First-principles data

gas-phase ligand exchange Sc(Me-amd)3 + BH3 → ScH(Me-amd)2 + BH2N(C(CH3)(NCH3))(CH3), Me-amd: N,N'-dimethylacetamidinate by ωB97X-D3(BJ) -> relative entropy ΔS of the singlet TS in step 2 of 2 at 298 K and 1 bar (separated reactants as zero) -162.2 J/(mol K), zero-point energy contribution to the transition-state enthalpy relative to the separated reactants (singlet pathway, step 2 of 2) 10.2 kJ/mol
gas-phase ligand exchange Ni(EtCp)2 + AlCl3 → Ni(EtCp)Cl + Al(EtCp)Cl2 by ωB97X-D3(BJ) -> transition-state entropy at 298 K and 1 bar relative to the separated reactants, triplet path, step 1 of 2 -198.1 J/(mol K), ΔZPE‡ of step 1 of 2, triplet, vs. separated reactants 3.4 kJ/mol
gas-phase reaction RuCp2 + Si(OCH3)(OSiH3)3 → Ru(CH3O)Cp + Si(OSiH3)3(cyclo[CHCHCHCHCH]), second reactant: a molecular model of a methoxy group; surface modeled: silica by ωB97X-D3(BJ) (remark: another of the model's groups binds in the highest saddle, which may lie too low) -> relative entropy ΔS of the singlet TS in step 1 of 2 at 298 K and 1 bar (separated reactants as zero) -239.6 J/(mol K), zero-point energy contribution to the transition-state enthalpy relative to the separated reactants (singlet pathway, step 1 of 2) 4.4 kJ/mol
gas-phase ligand exchange CoCp2 + Al(CH3)3 → Co(CH3)Cp + Al(CH3)2Cp by ωB97X-D3(BJ) -> transition-state entropy at 298 K and 1 bar (relative to the separated reactants, quartet path, step 1 of 2) -167.8 J/(mol K), zero-point contribution to the transition-state enthalpy (relative to the separated reactants, quartet path, step 1 of 2) 8.6 kJ/mol
gas-phase silylation Cu(dmap)2 + SiHCl3 → Cu(SiCl3)(dmap) + Hdmap, Hdmap: 1-dimethylamino-2-propanol, dmap: 1-dimethylamino-2-propoxide by ωB97X-D3(BJ) -> transition-state entropy at 298 K and 1 bar (relative to the separated reactants, doublet path, step 2 of 2) -188.8 J/(mol K), zero-point contribution to the transition-state enthalpy (relative to the separated reactants, doublet path, step 2 of 2) 11.8 kJ/mol
vapor-phase exchange reaction [Mo(N(CH3)2)4] + Si2H6 → [MoH(N(CH3)2)3] + CH3N(CH3)SiH2SiH3 by ωB97X-D3(BJ) -> transition-state entropy at 298 K and 1 bar relative to the separated reactants, triplet path, step 1 of 2 -178.6 J/(mol K), ΔZPE‡ of step 1 of 2, triplet, vs. separated reactants 13.7 kJ/mol